Relaxed structures from a DFT study of N on O's site near the interface of amorphous Al2O3 on amorphous InGa3Zn2O8

They can include metastable forms and reference structures, such as a clean host or a free molecule. Learned potentials proposed many of the starting structures, and made any amorphous part.

A periodic cell (Al52Ga30In10NO157Zn20, net moment 1 μB), relaxed in r2SCAN:
270
Lattice="11 0 0 0 11 0 0 0 25.3497" pbc="T T T"
Ga 8.368 3.901 0.237
O 7.872 9.375 0.228
O 0.285 9.901 0.285
In 2.515 3.897 0.443
Zn 7.571 0.328 0.721
Zn 3.611 0.669 0.685
O 5.618 7.192 0.747
Ga 9.589 9.084 0.931
Ga 5.544 5.231 0.966
Ga 3.434 7.337 1.009
O 5.792 3.184 1.214
O 3.686 5.466 1.161
O 8.952 5.457 1.168
O 1.513 7.723 1.198
In 10.984 6.185 1.256
O 8.978 2.814 1.62
O 2.994 2.281 1.678
Zn 10.922 2.86 1.701
O 3.296 10.091 1.725
O 0.361 0.979 1.768
Zn 1.442 9.703 1.905
O 8.984 10.548 2.142
O 6.273 0.341 2.183
O 0.792 4.452 2.322
O 9.864 7.79 2.327
Ga 6.036 2.084 2.624
O 6.006 5.497 2.806
Zn 8.302 6.392 2.779
O 3.924 7.809 2.786
O 7.259 7.986 3.117
Ga 10.288 0.37 3.167
Zn 8.689 3.661 3.288
Ga 5.618 7.277 3.329
Ga 3.848 9.845 3.45
Ga 2.821 2 3.458
In 7.286 10.002 3.476
O 0.379 9.822 3.602
O 4.645 2.528 3.868
Zn 4.772 4.564 3.91
O 0.947 6.706 3.864
O 7.275 2.437 3.95
Ga 10.709 8.063 3.961
O 2.861 0.33 4.126
Ga 1.264 4.8 4.076
O 10.005 1.851 4.284
O 8.716 5.225 4.316
Zn 2.79 7.124 4.334
O 5.415 9.754 4.396
O 1.75 2.935 4.577
O 3.103 5.198 4.678
O 8.663 10.669 4.933
O 2.947 8.903 5.042
Zn 1.602 10.339 5.133
Ga 8.309 1.508 5.219
O 5.149 7.207 5.16
Ga 5.486 2.435 5.567
O 5.899 4.246 5.625
O 10.027 7.983 5.632
O 0.517 4.688 5.821
Zn 10.7 2.899 5.866
Ga 4.619 8.84 5.976
O 6.649 1.127 6.117
In 7.806 4.975 6.223
Zn 4.798 5.846 6.411
O 8.755 2.846 6.51
In 2.439 3.851 6.527
Zn 10.745 6.317 6.594
O 4.04 2.42 6.732
In 9.123 9.556 6.699
O 0.548 10.278 6.689
O 4.532 10.434 6.994
O 7.083 9.149 7.204
O 0.955 2.449 7.439
O 1.36 7.032 7.441
Ga 6.308 10.797 7.398
O 9.197 5.713 7.496
O 6.311 5.997 7.647
O 3.64 5.074 7.748
Zn 1.487 0.57 7.768
O 4.214 8.032 7.789
Ga 0.864 8.719 7.756
O 8.847 0.23 8.096
Ga 4.43 1.907 8.447
O 10.123 8.79 8.444
In 8.035 2.204 8.492
O 6.115 1.161 8.7
Zn 2.883 6.687 8.709
Ga 3.854 9.772 8.674
In 6.179 7.811 8.774
O 3.136 0.721 8.886
Ga 5.443 4.816 8.94
O 2.021 9.512 8.898
O 7.124 3.987 9.082
Ga 0.373 2.731 9.207
Zn 8.771 5.121 9.265
O 9.656 3.216 9.541
O 5.491 9.699 9.619
O 0.25 0.864 9.692
O 4.495 3.282 9.66
O 1.61 3.948 9.83
Ga 9.58 10.943 9.81
Ga 9.511 7.884 9.904
O 4.859 6.288 9.96
O 7.786 7.296 9.968
Zn 1.904 0.032 10.362
O 10.069 6.214 10.383
Zn 6.286 0.239 10.566
O 8.193 1.013 10.561
O 2.114 6.909 10.62
Ga 3.081 3.335 10.826
O 9.797 9.459 10.964
In 0.747 5.381 11.206
O 3.005 9.801 11.309
O 2.443 1.736 11.499
In 9.165 2.6 11.669
Zn 7.851 6.302 11.73
Ga 4.439 6.358 11.761
Ga 2.205 8.287 11.879
O 3.542 4.662 12.043
O 5.308 1.029 12.053
O 0.004 3.528 12.092
O 8.206 4.455 12.135
O 6.085 6.891 12.409
Zn 3.663 0.173 12.52
O 10.283 1.001 12.721
Ga 1.045 1.539 12.763
Ga 9.865 9.095 12.817
O 3.506 7.478 12.966
O 8.512 7.826 12.951
O 0.642 8.332 12.978
O 0.685 5.654 13.303
Ga 6.193 1.859 13.396
O 1.96 0.055 13.491
Ga 6.754 8.236 13.527
O 8.04 2.097 13.598
O 6.003 3.671 13.676
Zn 4.123 4.126 13.767
Al 7.839 4.09 13.824
O 6.576 10.031 13.764
Al 0.187 4.072 13.873
O 1.397 2.774 14.028
Al 0.737 7.08 14.274
O 9.705 9.996 14.407
Ga 9.444 0.902 14.519
O 9.551 4.028 14.6
O 7.519 5.609 14.789
Al 3.772 7.521 14.8
O 4.223 5.716 15
O 5.539 1.361 15.113
O 5.792 7.62 15.087
O 3.402 9.318 15.092
Al 2.039 10.496 15.134
O 2.127 6.847 15.277
O 10.365 7.291 15.329
Al 6.491 10.835 15.304
O 3.34 3.438 15.514
Al 5.897 5.799 15.617
Al 8.804 6.499 15.722
N 10.599 1.901 15.755
Al 1.572 2.514 15.809
O 0.89 4.318 15.834
Al 2.572 5.159 15.849
O 8.078 0.349 15.911
Al 9.979 9.008 15.927
O 2.407 0.958 16.049
O 0.705 9.691 16.038
O 8.302 8.217 16.092
Al 4.843 2.699 16.166
Al 9.824 3.572 16.396
O 5.859 4.14 16.477
O 5.775 9.81 16.519
Al 6.628 8.221 16.742
Al 4.109 9.369 16.736
O 9.045 5.194 16.937
O 8.14 2.882 16.976
O 4.13 7.657 17.023
O 6.741 6.38 17.182
Al 7.367 4.442 17.376
Al 8.047 1.208 17.461
O 2.671 5.318 17.6
O 4.419 1.963 17.673
O 2.968 10.2 17.67
O 1.655 2.587 17.772
Al 1.211 9.642 17.772
Al 2.796 1.035 17.919
Al 2.956 6.991 18.149
O 10.289 9.136 18.118
O 10.421 3.484 18.194
O 1.494 7.972 18.225
O 6.636 0.624 18.342
Al 1.303 4.358 18.343
O 9.482 0.838 18.446
O 6.946 8.554 18.468
O 1.005 0.239 18.589
Al 0.044 1.835 18.566
O 0.222 5.746 18.587
Al 7.348 6.853 18.938
Al 9.564 5.078 18.957
Al 10.853 7.456 18.955
O 7.609 4.8 19.095
O 9.096 6.884 19.087
Al 5.244 1.575 19.223
Al 9.564 10.274 19.342
Al 6.481 10.075 19.389
O 3.5 0.957 19.678
O 4.827 9.369 19.661
O 3.554 6.814 19.781
O 6.068 2.928 20.142
O 1.986 4.261 20.074
O 6.058 6.457 20.098
O 8.07 10.106 20.228
O 0.58 1.919 20.269
Al 1.1 0.166 20.486
Al 6.246 4.717 20.535
O 5.814 0.479 20.636
Al 5.008 7.848 20.645
O 2.212 9.755 20.6
O 9.889 4.713 20.679
O 0.291 7.513 20.677
Al 3.89 10.493 20.684
Al 3.041 5.512 20.829
O 10.545 10.351 20.775
Al 1.413 3.054 21.263
O 4.467 4.616 21.399
Al 6.669 1.832 21.496
Al 0.14 5.846 21.541
Al 1.832 8.163 21.54
O 6.358 8.599 21.616
O 1.897 6.26 21.938
O 3.694 8.201 21.896
Al 7.715 9.587 21.893
O 8.351 2.356 21.982
O 7.285 4.892 22.041
Al 8.972 4.227 22.153
O 1.115 0.415 22.283
O 2.787 2.462 22.267
O 0.507 3.993 22.41
O 4.018 10.939 22.494
Al 10.729 10.191 22.597
Al 4.226 3.412 22.68
O 9.201 9.068 22.722
O 9.869 6.048 22.768
O 7.205 0.11 22.86
O 5.719 2.477 22.857
O 0.917 8.839 23.043
Al 2.585 0.834 23.058
Al 8.54 1.368 23.472
Al 6.664 5.772 23.459
O 5.088 6.389 23.453
Al 4.297 7.91 23.498
Al 5.476 10.804 23.537
Al 9.33 7.484 23.556
O 10.042 0.486 23.883
O 9.33 3.779 23.953
Al 0.096 3.976 24.086
O 7.663 7.118 24.056
O 5.465 9.145 24.158
O 4.11 3.496 24.44
O 2.964 8.018 24.647
O 2.165 0.56 24.711
Al 5.767 2.603 24.779
O 6.701 4.583 24.84
Al 1.136 8.393 24.789
O 5.183 0.871 24.908
O 7.595 1.923 24.877
O 0.977 5.176 25.008
O 10.348 7.707 24.995
O 0.565 2.602 25.097
Al 6.657 8.198 25.083
Al 0.455 0.756 25.243

A periodic cell (Al52Ga30In10NO157Zn20, charge +1), relaxed in r2SCAN:
270
Lattice="11 0 0 0 11 0 0 0 25.3497" pbc="T T T"
Ga 8.361 3.91 0.242
O 7.868 9.401 0.242
O 0.294 9.937 0.302
In 2.513 3.912 0.443
Zn 7.575 0.356 0.724
Zn 3.616 0.68 0.688
O 5.605 7.206 0.753
Ga 9.591 9.114 0.942
Ga 5.537 5.239 0.97
Ga 3.439 7.351 1.013
O 5.792 3.199 1.213
O 3.682 5.477 1.174
O 8.961 5.462 1.164
O 1.519 7.747 1.214
In 10.991 6.207 1.26
O 8.968 2.814 1.62
O 3.001 2.295 1.672
Zn 10.91 2.887 1.696
O 3.307 10.099 1.723
O 0.377 1.014 1.781
Zn 1.454 9.723 1.914
O 8.986 10.574 2.146
O 6.263 0.349 2.175
O 0.793 4.467 2.317
O 9.856 7.807 2.33
Ga 6.019 2.091 2.619
O 6.003 5.497 2.808
Zn 8.304 6.405 2.763
O 3.926 7.817 2.795
O 7.254 7.991 3.108
Ga 10.296 0.392 3.16
Zn 8.666 3.666 3.28
Ga 5.619 7.274 3.33
Ga 2.805 2 3.445
Ga 3.858 9.849 3.447
In 7.28 10.007 3.456
O 0.374 9.838 3.6
O 4.628 2.531 3.862
Zn 4.753 4.567 3.898
O 0.934 6.71 3.865
O 7.257 2.439 3.951
Ga 10.707 8.076 3.952
O 2.868 0.333 4.122
Ga 1.253 4.803 4.072
O 9.988 1.851 4.292
O 8.711 5.232 4.302
Zn 2.777 7.127 4.321
O 5.419 9.762 4.405
O 1.739 2.935 4.57
O 3.091 5.203 4.686
O 8.627 10.67 4.939
O 2.947 8.898 5.04
Zn 1.608 10.337 5.114
Ga 8.29 1.51 5.213
O 5.169 7.198 5.164
Ga 5.46 2.433 5.56
O 5.871 4.241 5.621
O 10.024 7.99 5.621
O 0.5 4.681 5.814
Zn 10.682 2.9 5.853
Ga 4.619 8.824 5.965
O 6.635 1.147 6.14
In 7.783 4.979 6.184
Zn 4.779 5.842 6.412
O 8.732 2.856 6.504
In 2.426 3.852 6.51
Zn 10.72 6.311 6.561
O 4.01 2.401 6.727
In 9.082 9.539 6.675
O 0.564 10.285 6.68
O 4.508 10.411 6.997
O 7.05 9.13 7.202
O 0.938 2.442 7.426
O 1.339 7.017 7.405
Ga 6.284 10.784 7.375
O 9.161 5.735 7.471
Zn 1.529 0.588 7.684
O 6.303 5.948 7.652
Ga 0.855 8.711 7.71
O 3.629 5.054 7.757
O 4.208 7.993 7.774
O 8.814 0.21 8.073
Ga 4.391 1.876 8.439
O 10.109 8.772 8.398
In 7.987 2.18 8.451
O 6.073 1.128 8.702
Zn 2.84 6.668 8.68
Ga 3.838 9.723 8.665
In 6.164 7.778 8.761
O 3.094 0.687 8.873
Ga 5.414 4.778 8.934
O 2.016 9.428 8.902
O 7.092 3.942 9.149
Ga 0.346 2.684 9.189
Zn 8.72 5.095 9.208
O 9.627 3.19 9.505
O 5.45 9.649 9.643
O 0.199 0.838 9.709
O 4.46 3.242 9.664
O 1.577 3.9 9.837
Ga 9.499 7.828 9.825
Ga 9.541 10.905 9.784
O 4.88 6.263 9.958
O 7.772 7.266 9.955
Zn 1.834 10.95 10.302
O 10.024 6.16 10.368
Zn 6.235 0.208 10.546
O 8.142 0.963 10.539
O 2.076 6.84 10.585
Ga 3.05 3.293 10.834
O 9.806 9.395 10.909
In 0.699 5.318 11.179
O 2.953 9.773 11.298
O 2.38 1.695 11.496
In 9.105 2.593 11.581
Zn 7.885 6.25 11.711
Ga 4.508 6.34 11.744
Ga 2.228 8.214 11.82
O 3.568 4.639 12.028
O 5.225 0.961 12.065
O 10.987 3.392 12.095
O 8.268 4.428 12.215
O 6.14 6.908 12.41
Zn 3.522 0.19 12.481
O 10.133 0.909 12.641
Ga 0.907 1.488 12.7
Ga 9.957 8.942 12.717
O 3.551 7.45 12.921
O 8.571 7.748 12.93
O 0.685 8.226 12.937
O 0.56 5.576 13.258
Ga 6.052 1.899 13.351
O 1.837 0.013 13.478
O 7.902 1.99 13.46
Ga 6.866 8.246 13.52
O 6.033 3.697 13.718
Zn 4.173 4.221 13.754
O 6.927 10.123 13.8
Al 0.163 3.984 13.895
Al 7.9 4.029 13.891
Ga 8.891 0.471 14.026
O 1.312 2.639 14.029
Al 0.73 6.984 14.241
O 9.77 9.874 14.304
O 9.576 3.725 14.699
Al 3.803 7.527 14.749
O 7.614 5.586 14.806
O 4.29 5.745 15.032
O 5.873 7.656 15.05
O 3.425 9.318 15.05
O 5.536 1.387 15.12
Al 2.055 10.504 15.122
O 2.161 6.848 15.191
O 10.4 7.272 15.334
Al 6.488 10.893 15.336
O 3.39 3.479 15.476
Al 5.979 5.808 15.616
Al 1.784 2.533 15.699
O 0.935 4.402 15.688
Al 8.823 6.531 15.788
O 8.132 0.393 15.852
Al 2.581 5.21 15.851
Al 10.044 8.997 15.876
O 2.579 0.957 16.004
O 8.361 8.274 16.094
O 0.712 9.735 16.053
Al 4.878 2.732 16.184
Al 10.022 3.634 16.53
O 5.958 4.13 16.49
O 5.773 9.815 16.472
N 0.235 2.086 16.688
Al 6.676 8.258 16.721
Al 4.111 9.35 16.704
O 8.309 2.868 17.026
O 9.127 5.213 16.95
O 4.138 7.644 16.998
O 6.828 6.424 17.142
Al 7.479 4.41 17.388
Al 8.079 1.2 17.46
O 1.577 2.68 17.619
O 2.623 5.341 17.603
O 4.376 2.048 17.693
O 2.982 10.174 17.652
Al 1.205 9.666 17.8
Al 2.819 0.974 17.911
Al 2.966 7.013 18.163
O 1.516 8.004 18.246
O 10.33 9.169 18.186
O 6.61 0.643 18.269
O 10.46 3.618 18.417
Al 1.247 4.445 18.443
O 6.942 8.595 18.442
O 9.409 0.798 18.541
O 1.062 0.279 18.599
Al 10.926 1.807 18.555
O 0.226 5.849 18.65
Al 7.352 6.894 18.934
Al 10.863 7.533 19.016
O 7.642 4.837 19.095
Al 9.574 5.157 19.057
O 9.09 6.953 19.119
Al 5.244 1.613 19.221
Al 6.473 10.111 19.385
Al 9.535 10.244 19.406
O 3.526 0.95 19.655
O 4.84 9.379 19.683
O 3.568 6.821 19.787
O 6.082 2.963 20.128
O 2.013 4.26 20.082
O 6.064 6.483 20.08
O 0.588 1.942 20.237
O 8.037 10.067 20.257
Al 1.092 0.196 20.494
Al 6.247 4.748 20.545
O 5.852 0.516 20.6
O 2.2 9.78 20.608
O 0.275 7.568 20.74
Al 5.012 7.859 20.671
Al 3.877 10.491 20.691
O 9.873 4.807 20.765
Al 3.047 5.532 20.847
O 10.537 10.386 20.807
Al 1.405 3.056 21.273
O 4.479 4.641 21.4
Al 6.678 1.86 21.492
Al 0.136 5.896 21.618
Al 1.828 8.201 21.574
O 6.341 8.582 21.675
O 1.903 6.287 21.945
O 3.686 8.234 21.904
Al 7.696 9.582 21.933
O 8.354 2.382 21.982
O 7.279 4.927 22.054
Al 8.952 4.243 22.191
O 1.118 0.46 22.285
O 2.802 2.478 22.252
O 0.528 4.014 22.422
O 4.031 10.966 22.481
Al 10.728 10.224 22.624
Al 4.231 3.435 22.68
O 9.198 9.088 22.747
O 5.723 2.5 22.849
O 7.2 0.13 22.862
O 9.899 6.07 22.872
Al 2.596 0.859 23.059
O 0.926 8.885 23.07
Al 8.544 1.397 23.478
Al 6.653 5.805 23.474
O 5.073 6.409 23.451
Al 4.298 7.938 23.508
Al 5.477 10.827 23.545
Al 9.321 7.517 23.603
O 10.044 0.513 23.893
O 9.33 3.77 23.96
Al 0.095 4.007 24.093
O 7.651 7.146 24.082
O 5.456 9.174 24.182
O 4.111 3.52 24.438
O 2.172 0.583 24.709
O 2.963 8.037 24.655
Al 5.763 2.626 24.778
O 6.698 4.603 24.842
Al 1.142 8.427 24.811
O 5.176 0.899 24.904
O 7.588 1.945 24.876
O 0.983 5.204 25.014
O 10.35 7.75 25.026
O 0.571 2.63 25.103
Al 6.648 8.228 25.109
Al 0.468 0.785 25.253

A periodic cell (Al52Ga30In10NO157Zn20, charge +1), relaxed in r2SCAN:
270
Lattice="11 0 0 0 11 0 0 0 25.3497" pbc="T T T"
Ga 8.363 3.886 0.241
O 7.873 9.376 0.229
O 0.279 9.889 0.281
In 2.515 3.896 0.45
Zn 7.577 0.337 0.73
Zn 3.616 0.658 0.683
O 5.611 7.177 0.744
Ga 9.586 9.081 0.927
Ga 5.542 5.226 0.981
Ga 3.424 7.326 1.027
O 5.787 3.189 1.219
O 8.944 5.438 1.183
O 3.682 5.456 1.185
O 1.504 7.713 1.213
In 10.977 6.172 1.254
O 8.98 2.795 1.619
O 2.992 2.271 1.67
Zn 10.921 2.849 1.696
O 3.295 10.079 1.72
O 0.367 0.969 1.766
Zn 1.441 9.697 1.901
O 8.975 10.547 2.14
O 6.261 0.34 2.18
O 0.795 4.439 2.312
O 9.849 7.784 2.314
Ga 6.022 2.083 2.625
O 6 5.494 2.821
Zn 8.289 6.394 2.774
O 3.917 7.801 2.799
O 7.244 7.983 3.119
Ga 10.282 0.366 3.156
Zn 8.678 3.667 3.269
Ga 2.808 1.991 3.447
Ga 5.609 7.269 3.352
Ga 3.843 9.836 3.446
In 7.268 9.998 3.469
O 0.366 9.815 3.589
O 7.266 2.446 3.943
O 4.628 2.526 3.866
Zn 4.747 4.561 3.901
O 0.924 6.69 3.861
Ga 10.695 8.058 3.944
O 2.862 0.324 4.119
Ga 1.247 4.787 4.07
O 9.996 1.838 4.281
O 8.715 5.224 4.309
Zn 2.763 7.116 4.334
O 5.401 9.748 4.41
O 1.738 2.923 4.571
O 3.085 5.191 4.688
O 8.631 10.668 4.931
O 2.922 8.894 5.039
Zn 1.587 10.344 5.106
Ga 8.292 1.509 5.202
O 5.137 7.2 5.178
Ga 5.457 2.435 5.566
O 5.876 4.241 5.626
O 10.006 7.982 5.611
Zn 10.694 2.878 5.85
O 0.498 4.67 5.816
Ga 4.581 8.827 5.979
O 6.628 1.135 6.11
In 7.791 4.966 6.198
Zn 4.782 5.83 6.417
O 8.74 2.839 6.505
In 2.425 3.848 6.513
Zn 10.719 6.311 6.555
O 4.015 2.41 6.739
In 9.093 9.551 6.679
O 0.534 10.29 6.66
O 4.48 10.421 7.003
O 7.051 9.152 7.198
O 0.948 2.431 7.43
O 1.353 7.023 7.377
Ga 6.26 10.793 7.354
O 9.176 5.714 7.479
Zn 1.514 0.555 7.726
O 6.304 5.969 7.651
Ga 0.858 8.712 7.686
O 3.628 5.054 7.765
O 4.188 8.011 7.794
O 8.852 0.214 8.09
O 10.119 8.743 8.376
Ga 4.398 1.902 8.457
In 8.005 2.175 8.461
O 6.079 1.138 8.683
Zn 2.834 6.668 8.676
Ga 3.825 9.748 8.689
In 6.163 7.8 8.75
O 3.101 0.729 8.919
Ga 5.425 4.795 8.939
O 1.987 9.512 8.857
O 7.099 3.947 9.108
Ga 0.353 2.704 9.181
Zn 8.736 5.09 9.223
O 9.639 3.203 9.532
O 5.447 9.66 9.643
O 0.208 0.868 9.72
O 4.47 3.265 9.687
Ga 9.521 7.84 9.824
Ga 9.552 10.929 9.812
O 1.567 3.921 9.857
O 7.782 7.315 9.939
O 4.892 6.278 9.964
Zn 1.832 0.019 10.342
O 10.021 6.17 10.389
Zn 6.246 0.215 10.526
O 8.141 0.988 10.534
O 2.039 6.873 10.563
Ga 3.048 3.324 10.844
O 9.832 9.406 10.907
In 0.698 5.333 11.217
O 2.945 9.8 11.268
O 2.383 1.766 11.598
In 9.135 2.601 11.604
Zn 7.888 6.316 11.674
Ga 4.52 6.372 11.749
Ga 2.203 8.246 11.795
O 5.233 0.959 12.035
O 3.541 4.693 12.026
O 8.246 4.469 12.125
O 0.024 3.388 12.176
O 6.148 6.956 12.41
Zn 3.53 0.206 12.479
O 10.119 0.856 12.601
Ga 9.971 8.989 12.733
Ga 0.885 1.504 12.79
O 3.55 7.514 12.882
O 8.584 7.785 12.931
O 0.68 8.237 12.941
Ga 6.065 1.921 13.3
O 0.569 5.585 13.294
O 7.912 2.02 13.434
O 1.858 0.015 13.473
Ga 6.887 8.286 13.527
O 6.006 3.731 13.632
Zn 4.127 4.203 13.743
Al 7.812 4.142 13.788
O 6.981 10.176 13.8
Ga 8.869 0.457 14.007
Al 0.153 4.002 13.977
O 0.959 2.463 14.311
Al 0.722 7.011 14.264
O 9.779 9.88 14.351
O 9.457 3.892 14.63
Al 3.784 7.6 14.691
O 7.546 5.66 14.773
O 4.26 5.803 14.961
O 5.841 7.717 15.034
O 5.518 1.417 15.051
O 3.429 9.383 15.056
Al 2.032 10.56 15.136
O 2.169 6.927 15.199
Al 6.498 10.953 15.331
O 3.36 3.475 15.427
O 10.386 7.265 15.369
Al 5.92 5.876 15.585
O 1.013 4.455 15.678
Al 2.622 5.258 15.816
Al 8.791 6.545 15.763
O 8.133 0.46 15.851
Al 10.041 8.997 15.942
Al 1.597 2.63 15.976
O 2.382 1.007 16.089
Al 4.847 2.748 16.132
O 8.325 8.269 16.099
O 0.728 9.724 16.054
Al 9.589 3.592 16.383
O 5.845 4.21 16.435
O 5.792 9.87 16.46
N 10.777 2.257 16.726
Al 6.629 8.284 16.727
Al 4.132 9.414 16.697
O 9 5.206 16.971
O 4.224 7.718 17.043
O 8.049 2.909 17.1
O 6.755 6.435 17.16
Al 7.28 4.499 17.43
Al 8.111 1.198 17.491
O 4.542 1.953 17.626
O 2.716 5.408 17.577
O 3.02 10.229 17.668
O 1.985 2.743 17.849
Al 1.271 9.654 17.778
Al 2.88 1.095 17.93
O 10.615 3.396 18.003
O 10.337 9.124 18.125
Al 3.049 7.049 18.171
O 1.545 7.969 18.201
O 6.681 0.592 18.316
Al 1.425 4.392 18.382
O 6.942 8.614 18.442
Al 0.021 1.683 18.517
O 0.18 5.7 18.546
O 1.063 0.227 18.607
O 9.428 0.761 18.582
Al 10.919 7.456 18.931
Al 9.488 5.226 19.002
Al 7.331 6.94 18.953
O 7.601 4.894 19.116
O 9.095 6.98 19.094
Al 5.319 1.594 19.204
Al 6.506 10.112 19.42
Al 9.549 10.181 19.398
O 3.593 0.981 19.66
O 4.87 9.392 19.728
O 3.56 6.848 19.826
O 6.105 2.984 20.113
O 1.961 4.345 20.136
O 6.057 6.511 20.108
O 0.583 1.926 20.22
O 8.066 10.001 20.283
Al 1.088 0.167 20.501
O 5.91 0.53 20.628
O 9.886 4.692 20.635
Al 6.232 4.767 20.569
O 0.354 7.474 20.648
O 2.227 9.776 20.603
Al 5.015 7.88 20.72
Al 3.891 10.52 20.688
O 10.562 10.312 20.797
Al 3.052 5.559 20.895
Al 1.393 3.053 21.251
O 4.477 4.633 21.404
Al 6.694 1.902 21.487
Al 0.179 5.824 21.548
Al 1.845 8.178 21.569
O 6.343 8.575 21.729
O 3.685 8.225 21.937
O 8.369 2.367 22
O 7.294 4.912 22.046
O 1.908 6.278 22.017
Al 7.708 9.562 21.963
Al 8.992 4.25 22.165
O 1.111 0.442 22.282
O 2.777 2.48 22.254
O 0.467 3.99 22.397
O 4.037 10.973 22.481
Al 10.73 10.19 22.623
Al 4.222 3.42 22.682
O 9.853 6.051 22.712
O 5.727 2.506 22.846
O 9.215 9.054 22.751
O 7.218 0.087 22.908
O 0.926 8.851 23.05
Al 2.59 0.849 23.058
O 5.085 6.388 23.44
Al 8.531 1.35 23.479
Al 6.663 5.773 23.477
Al 4.3 7.912 23.534
Al 9.331 7.463 23.562
Al 5.481 10.805 23.551
O 10.043 0.482 23.887
O 9.332 3.816 23.966
Al 0.097 3.961 24.093
O 7.667 7.11 24.08
O 5.446 9.156 24.207
O 4.101 3.499 24.438
O 2.168 0.546 24.705
O 2.957 8.001 24.665
Al 5.766 2.62 24.78
O 6.691 4.574 24.842
Al 1.136 8.377 24.796
O 5.178 0.891 24.901
O 7.597 1.934 24.88
O 0.978 5.167 25.003
O 10.36 7.679 24.989
O 0.567 2.587 25.091
Al 6.656 8.198 25.102
Al 0.46 0.746 25.244
